DFT results

Compound & Theory & Remark & Result \\
\hline
crystalline Nb3Zr on amorphous ZrO2 with 2 O/nm² between them & r²SCAN with HSE06 band edges & a learned potential made the glass; doubtful & hole barrier 4.233 eV \\
ScNi2 on a CdTe(001) substrate & r²SCAN with HSE06 band edges & this method failed its lab check & electron barrier 0.37 eV; hole barrier 0.88 eV \\
ZrNi2Si2 on a CdSe(0001) substrate & r²SCAN with HSE06 band edges & this method failed its lab check & electron barrier -0.46 eV; hole barrier 1.87 eV \\
PdHg(110)/Te2O5(001) interface & r²SCAN+rVV10 & - & shortest distance across 2.28 Å; interface dipole -0.65 eV \\